Simulation summary

Q: What does r2SCAN on HSE06 geometries give for a defect pair of B replacing Si and a F interstitial in quartz (silicon(IV) oxide) (space group #154) (charge -1, spin 1/2, about C1 symmetry, nucleus: O with 2 Si at 1.68 to 1.85 Å, 2.01 Å from the atom with the most spin) (remark: the sign means little, as η is near 1)?
A: The quadrupole coupling eQVzz/h of ¹⁷O is 7.38 MHz.

Task: estimate the r2SCAN on HSE06 geometries result for a Mo interstitial in monoclinic hafnium(IV) oxide (charge +2, spin 1, about Ci symmetry, nucleus: O with 4 Hf at 2.18 to 2.44 Å and 1 Mo at 2.37 Å, 2.37 Å from the atom with the most spin, mean of 2 alike) (remark: the ground state is unsure).
Answer: quadrupole coupling eQVzz/h of ¹⁷O -3.30 MHz and net spin on the atom (in its Voronoi cell) 0.014 electrons

Task: estimate the r2SCAN on HSE06 geometries result for F on O's site next to a vacancy of Al in α-Al2O3 (space group R-3c) (charge -1, spin 1/2, about C1 symmetry, nucleus: O with 4 Al at 1.86 to 2.08 Å, 2.3 Å from the atom with the most spin).
Answer: quadrupole coupling eQVzz/h of ¹⁷O 3.16 MHz and net spin on the atom (in its Voronoi cell) 0.128 electrons

Task: estimate the r2SCAN on HSE06 geometries result for a defect pair of O replacing N and an O interstitial in β-trisilicon tetranitride (charge 0, spin 1/2, on the N site with 3 Si at a mean 1.73 Å, about Cs symmetry, nucleus: O with 2 Si at 1.65 Å, part of the defect, 4.56 Å from the atom with the most spin).
Answer: quadrupole coupling eQVzz/h of ¹⁷O -5.41 MHz and net spin on the atom (in its Voronoi cell) 0.000 electrons

Task: estimate the PBEsol on HSE06 geometries result for an O monovacancy in monoclinic zirconium(IV) oxide (charge +1, spin 1/2, on the O site with 3 Zr at a mean 2.09 Å, about C1 symmetry, nucleus: O with 4 Zr at 2.10 to 2.28 Å, 4.98 Å from the atom with the most spin) (remark: the sign means little, as η is near 1).
Answer: quadrupole coupling eQVzz/h of ¹⁷O -0.67 MHz

Task: estimate the hybrid DFT (HSE06) result for a Zr monovacancy in zircon (ZrSiO$_4$) (charge -3, spin 1/2, about Cs symmetry, nucleus: O with 1 Si at 1.63 Å and 2 Zr at 2.13 to 2.32 Å, 2.86 Å from the atom with the most spin, mean of 2 alike) (remark: this charge is never the stable one; the state is in doubt; the sign means little, as η is near 1).
Answer: quadrupole coupling eQVzz/h of ¹⁷O 2.94 MHz and field-gradient asymmetry η 0.93

Q: What does r2SCAN on HSE06 geometries give for C replacing O in tetragonal rutile tin(IV) oxide (charge -1, spin 1/2, about C2v symmetry, nucleus: O with 3 Sn at 2.07 Å, 3.42 Å from the atom with the most spin, mean of 2 alike)?
A: The quadrupole coupling eQVzz/h of ¹⁷O is 6.30 MHz and the net spin on the atom (in its Voronoi cell) is 0.009 electrons.

Task: estimate the PBEsol on HSE06 geometries result for Al replacing Hf in HfZrO$_4$ (hafnium zirconate) (space group #7) (polar orthorhombic phase, Hf and Zr in alternate (001) planes, charge +1, spin 1, about C1 symmetry, nucleus: O with 1 Al at 1.88 Å and 2 Zr at 2.06 to 2.22 Å, 2.61 Å from the atom with the most spin) (remark: a lower, rearranged state exists; the sign means little, as η is near 1).
Answer: quadrupole coupling eQVzz/h of ¹⁷O -2.51 MHz

Task: estimate the DD-PBE0 on HSE06 geometries result for Cu on Zn's site next to a vacancy of Zn in wurtzite ZnO (space group P63mc) (charge 0, spin 3/2, about C1 symmetry, nucleus: O with 1 Cu at 1.94 Å and 3 Zn at 1.94 to 2.01 Å, 1.94 Å from the atom with the most spin) (remark: sensitive to the k-mesh; the sign means little, as η is near 1).
Answer: quadrupole coupling eQVzz/h of ¹⁷O 0.96 MHz

Q: What does r2SCAN on HSE06 geometries give for Tc replacing Ga in InGaZnO$_4$ (indium gallium zinc oxide) (space group #10) (Ga and Zn ordered in rows, charge +2, spin 1, about Cs symmetry, nucleus: O with 1 Tc at 1.78 Å and 2 Zn at 2.09 Å, 1.78 Å from the atom with the most spin)?
A: The quadrupole coupling eQVzz/h of ¹⁷O is 5.68 MHz and the net spin on the atom (in its Voronoi cell) is 0.112 electrons.

Task: estimate the DD-PBE0 on HSE06 geometries result for Co replacing Ga in beta-gallium sesquioxide (space group #12) (charge +1, spin 1/2, on the Ga site with 6 O at a mean 2.00 Å, about Cs symmetry, nucleus: O with 1 Co at 1.87 Å and 2 Ga at 1.87 to 1.99 Å, 1.87 Å from the atom with the most spin, mean of 2 alike) (remark: the sign means little, as η is near 1).
Answer: quadrupole coupling eQVzz/h of ¹⁷O 6.88 MHz

Q: What does r2SCAN on HSE06 geometries give for Fe on Ti's site in anatase TiO2 (space group I41/amd) (charge +1, spin 3/2, about D2d symmetry, nucleus: O with 3 Ti at 1.93 to 1.98 Å, 3.87 Å from the atom with the most spin, mean of 8 alike) (remark: a lower, rearranged state exists)?
A: The quadrupole coupling eQVzz/h of ¹⁷O is -1.00 MHz and the net spin on the atom (in its Voronoi cell) is 0.005 electrons.

Q: What does r2SCAN on HSE06 geometries give for Mg on In's site next to a vacancy of In in bixbyite In2O3 (space group Ia-3) (charge 0, spin 1, on the In site with 6 O at a mean 2.18 Å and the In site with 6 O at a mean 2.19 Å, about C1 symmetry, nucleus: O with 3 In at 2.06 to 2.15 Å, 3.61 Å from the atom with the most spin)?
A: The quadrupole coupling eQVzz/h of ¹⁷O is 5.19 MHz and the net spin on the atom (in its Voronoi cell) is 0.050 electrons.

Q: What does r2SCAN on HSE06 geometries give for a defect pair of B replacing C and O replacing C in 4H-carborundum (space group #186) (4H polytype, charge 0, spin 1/2, on the hexagonal site of C and the quasi-cubic site of C, about Cs symmetry, nucleus: O with 3 Si at 1.81 to 1.88 Å, part of the defect, 2.63 Å from the atom with the most spin)?
A: The quadrupole coupling eQVzz/h of ¹⁷O is 6.22 MHz and the net spin on the atom (in its Voronoi cell) is 0.109 electrons.